formula	space group	case	method	computed band gap [eV]
AgIn2Te3I	Cm, monoclinic	(0 1 0) facet, t_film = 6.7 Å	AM05	0.7
Ta2Nb5	I4/mmm, tetragonal	-	HSE06	0.0